DFT results

| Formula | Space group | Theory | Compression modulus [GPa] |
|---|---|---|---|
| Ga2Co2GeSb | R3m | r2SCAN | 122 |
| Al8CaBa3O16 | P-31m | r2SCAN | 105 |